DFT results

In1 Mg3 Pd1, (001) surface slab, approximately 9 Å thick, indexed in the ordered unit cell, with Al on the outermost In sites / DFT-r2SCAN / computed E_gap: 0.0 eV
La2FeCoO6 (R-3), Pb substituting for Co, 1 in 4 / DFT-PBEsol / total spin moment per cell: 19 Bohr magnetons / largest single-site spin moment (m_max): 3.436 Bohr magnetons
ordered Mg₀.₅Hg₀.₅I (112̄0) (R3̄m, #166), d_slab = 6.1 Å / SevenNet-l3i5 (machine-learned potential) / E_surf: 0.1 J m-2
O4 Pt1 Ru1 (010) (P2₁/c, #14), d_slab = 9.0 Å / MACE-MPA-0 (machine-learned potential) / E_surf: 1.2 J m-2
Ag5 Nb2 S8 Zn1 (P1, #1), near pair / DFT-r2SCAN / total spin moment per cell: 2 Bohr magnetons / largest single-site spin moment (m_max): 0.500 Bohr magnetons / pair interaction energy E_int (negative values indicate attraction): 0.108 eV
Ga4 Ir1 Pd3 Y2 (P4̄m2, #115), neutral missing gallium atom (site 3 of 3), 30-atom cell, chemical potentials of the pure elements / DFT-PBEsol / formation energy: 2.2 eV
Al1 Ga1 Mg1 S1 Se2 Te1 (P1, #1) / PBEsol+D3(BJ) / formation energy per atom: -0.8 eV/atom
Ca6 Se8 Zr1 (Fm3̄m, #225), neutral antisite zirconium on the calcium sublattice, periodic cell with 30 atoms / DFT-HSE06 (remark: doubtful: the moment doesn't fit the electron count, so bands are partly filled on this k-mesh) / computed maximum gap around the Fermi energy: 1.710 eV / computed HOMO-LUMO gap: 0.000 eV / total spin moment per cell: 1.5 Bohr magnetons / largest single-site spin moment (m_max): 0.733 Bohr magnetons